{"formula": "TaMoTiC3 (010) surface", "sg": "C2/m", "case": "13.9 Å thick film", "xc": "MS-PBEl", "calculated band gap [eV]": 0.00}
{"formula": "Cd3HgS2Se2", "sg": "R3m", "case": "(11-20) surface, 8.4 Å film", "xc": "HSE", "surface energy [J/m²]": 0.28}